[GGA-PBEsol] ordered TiPtGe₀.₇₅Si₀.₂₅ (Amm2), hafnium atom occupying a titanium lattice site (site 2 of 3), 1 in 8: substitution energy E_sub = -0.1 eV
[GGA-PBE] LiPbOI (C2/m), (010) surface, 10.1 Å film: E_vac − E_VBM = 5.7 eV
[MACE-MPA-0 (machine-learned potential)] ordered Ta₀.₅Nb₀.₅P (Pc): compression modulus = 214 GPa
[AM05] HfZrN (100) surface (Cmmm), 11.2 Å film: density of states within about 0.2 eV of the Fermi energy = 0.713 states/eV per atom
[HSE06] ordered Hf₀.₅Zr₀.₅Se₂, neutral hafnium-on-zirconium antisite in a sheet, 36-atom cell: E_vac − E_VBM = 6.0 eV
[GGA-PBEsol] chalcopyrite copper gallium diselenide (110) surface, 11.9 Å film: electron affinity (EA) = 4.2 eV [lab value: CuGaSe2 (I-42d): electron affinity = 4 eV]
[GGA-PBEsol] CsZrBr₃ (P6₃/mmc): heat of formation = -1.6 eV per atom
[LDA] ScAlO3 (C2/m), (001) surface, 19.2 Å film: electron affinity (EA) = 2.8 eV
[GGA-PBEsol] NaI (sodium iodide) (I4/mmm), strontium atom occupying a sodium lattice site, under -1.2% of biaxial strain in the (001) plane, 1 in 16: substitution energy E_sub = 0.8 eV
[PET-MAD-S 1.6 (machine-learned potential)] NiSi2 (Fm-3m), (111) surface, 15.6 Å film: surface formation energy = 1.3 J/m2
[HSE06] CaBe2As2 (P-3m1), neutral As vacancy, 45-atom cell: computed largest gap near EF = 1.133 eV, computed gap between the highest occupied and lowest unoccupied levels = 0.063 eV, max. atomic spin moment ms = 0.073 μB
[GGA-PBEsol] tetragonal platinum(II) sulfide (101) surface, 15.3 Å film (remark: doubtful: it includes the strain energy of another functional's geometry): surface formation energy = 0.9 J/m2
[PBE+D3(BJ)] BiSbSeTe₂ (R3m), two-dimensional (2D) nanosheet, 1 layer (remark: doubtful): electron affinity (EA) = 4.3 eV
[revTPSS] Na₂NBr (P6̄m2): density of states within about 0.4 eV of the Fermi energy = 0.322 states/eV per atom
[rVV10] ordered W₀.₅Mo₀.₅S₁.₂₅Se₀.₇₅ (P3m1), neutral sulfur vacancy (site 4 of 5), 36-atom cell: computed largest gap near EF = 0.225 eV, computed gap between the highest occupied and lowest unoccupied levels = 0.225 eV
[HSE06] BiIn2SbTe6 (Cm), sheet, 1 layer (remark: doubtful: the step to a band edge, which was taken from another method's bands, may not hold here): computed minimum direct band gap = 0.402 eV
[PBE+D3(BJ)] ordered WS₁.₅Te₀.₅ (Pmc2₁) (remark: doubtful): conduction-band effective mass = 0.55 m₀
[PET-OMAD-S (machine-learned potential)] WGeSi (I4mm) (remark: without LO-TO splitting): ω_max(Γ) = 355 cm-1
[PET-OMat-S (machine-learned potential)] AlN (aluminum nitride), neutral aluminum vacancy, under -1.5% of biaxial strain in the (0001) plane, 36-atom cell, N-rich: formation enthalpy = 6.6 eV
[HSE06] PbIBr, sheet: electron affinity (EA) = 3.7 eV
[optB88-vdW] Cu₂Sb (dicopper antimonide), slab cut parallel to the (001) plane, about 12 Å thick, with As for the outermost Sb: computed bandgap energy = 0.0 eV
[PET-OMAD-S+D3(BJ) (machine-learned potential)] Ba₂Sn (Pnma) (remark: doubtful: it relaxed to a cell whose proportions differ from the given one's by over 8%): heat of formation = -0.7 eV per atom
[PBEsol+D3(BJ)] In3Ga3S2Se4 (Cm), sheet, 2 layers (remark: doubtful): E_vac − E_VBM = 5.3 eV
[r²SCAN] LaThW2B8 (Amm2): average distance from La to its 18 nearest neighbors = 2.934 Å